DFT results

compound & symmetry & measured & method & compression modulus [GPa] \\
\hline
Hf$_3$RhCu$_2$Al$_3$ intermetallic & P$\bar{6}$2m & - & r2SCAN meta-GGA & 150 \\
Ta$_6$CoAl$_2$ intermetallic & P$\bar{6}$2m & - & r2SCAN meta-GGA & 203 \\
calcium aluminum phosphide (Ca$_3$Al$_2$P$_4$) & Pnnm & - & r2SCAN meta-GGA & 57 \\
tantalum niobium vanadium oxide (TaNbVO$_6$) & P$\bar{3}$1c & - & r²SCAN+U & 220 \\
Co5MnS8 & F-43m & - & r2SCAN meta-GGA & 106 \\
hafnium zirconium niobium nitride (Hf$_2$ZrNbN$_4$) & P2/m & - & r2SCAN meta-GGA & 279 \\
Y6P3TeSe2 & C2/m & - & r2SCAN meta-GGA & 82 \\
Y$_6$In$_5$Ga intermetallic & Cmmm & - & r2SCAN meta-GGA & 62 \\
copper gold germanide (Cu$_2$AuGe$_4$) & C2/m & - & r2SCAN meta-GGA & 101 \\
ScFe$_4$Ru intermetallic & F$\bar{4}$3m & - & r2SCAN meta-GGA & 174 \\
Ti4CoGa3 & P4/mmm & - & r2SCAN meta-GGA & 130 \\
lanthanum bismuth oxide (La$_2$Bi$_2$O$_7$) & P2$_1$ & - & r2SCAN meta-GGA & 106 \\
SiSe2 & I-42d & - & r²SCAN+rVV10 & 28 \\
YAgSe$_2$O$_8$ & R$\bar{3}$ & - & r2SCAN meta-GGA & 38 \\
zinc selenide (ZnSe) & R3m & ZnSe (zincblende, F-43m): bulk modulus = 62 GPa (ultrasonic) & r2SCAN meta-GGA & 65 \\
CsBa2SnS4Cl & I4/mcm & - & r²SCAN+rVV10 & 35 \\
magnesium silver germanide (Mg$_2$AgGe$_2$) & P4/mbm & - & r2SCAN meta-GGA & 67 \\
titanium tungsten carbide (Ti$_2$WC$_3$) & C2/m & - & r2SCAN meta-GGA & 306 \\
dysprosium tin germanide (DySnGe) & Cmcm & - & r2SCAN meta-GGA & 72 \\
titanium vanadium oxide (TiVO$_3$) & R3c & - & r²SCAN+U & 195 \\
(C$_2$H$_6$OS)(CHBr$_3$) & Cc & - & r²SCAN+rVV10 & 10 \\
MgCoIn intermetallic & Pmmm & - & r2SCAN meta-GGA & 72 \\
CaGaAlSe4 & P4/nbm & - & r²SCAN+rVV10 & 40 \\
monoclinic double perovskite NbInSr$_2$O$_6$ & - & - & r2SCAN meta-GGA & 159 \\
Cu$_4$Sr$_2$GeSi$_3$ & P$\bar{4}$m2 & - & r2SCAN meta-GGA & 87 \\
V$_2$Rh$_3$Ir$_3$ intermetallic & Amm2 & - & r2SCAN meta-GGA & 314 \\
Nb$_6$RhGa intermetallic & Pm$\bar{3}$ & - & r2SCAN meta-GGA & 192 \\
yttrium scandium fluoride (YScF$_6$) & Fm$\bar{3}$m & - & r2SCAN meta-GGA & 87 \\
strontium tantalum oxide (Sr$_6$Ta$_2$O$_{11}$) & P1 & - & r2SCAN meta-GGA & 100 \\
vanadium gallium carbide (V$_8$GaC$_4$) & C2/m & - & r2SCAN meta-GGA & 216 \\
Mg$_5$ZrZn$_6$ intermetallic & Cmmm & - & r2SCAN meta-GGA & 66 \\
FeTi$_4$P$_6$O$_{24}$ & P$\bar{1}$ & - & r²SCAN+U & 117 \\